DFT results

## TiTaNbRh (P4mm)
DFT (r2SCAN) results
V/N: 16.4 A^3/atom

## C32H36N2O4S2 (#2)
r2SCAN+rVV10 results
computed smallest direct gap: 2.28 eV

## Nb6Ni16Si7 (Fm-3m)
DFT (r2SCAN) results
σ_abs/V for a small spherical nanoparticle in water at λ = 400–700 nm: 13 μm²/μm³
σ_abs/V for a small spherical nanoparticle in water at λ = 700–1350 nm: 4.4 μm²/μm³

## Ca2RhPdP2 (#26)
DFT (r2SCAN) results
density of states at the Fermi energy: 0.44 per eV per atom

## C12H12F4O8Zn (#2)
r2SCAN+rVV10 results
electric field gradient (EFG) Vzz at zinc nuclei: -2.52 ×10²¹ V/m²
η of the EFG at Zn: 0.31
Zn NQCC (absolute value): 7.44 MHz
highest NQR transition frequency for Zn: 2.19 MHz

## Sr3MgIn12 (#123)
DFT (r2SCAN) results
remark: metallic, and in good metals electrons carry most of the heat
B/G ratio: 1.78
longitudinal wave velocity: 2.94 km s⁻¹
transverse wave speed cT: 1.66 km s⁻¹
Debye-averaged speed of sound: 1.85 km s⁻¹
Debye temperature θD: 182 K
theoretical minimum κL: 0.38 W/(m·K)

## CrFe8 (I4/mmm)
DFT (r2SCAN) results
ρ × λ (worst axis): 13.9 ×10⁻¹⁶ Ω m²
spin polarization of the current: 42 %

## Tl3DyY2Se6 (#12)
r2SCAN+rVV10 results
remark: 4f levels left out
computed smallest direct gap: 1.95 eV
computed SOC-corrected band gap: 1.38 eV
computed direct band gap with SOC: 1.71 eV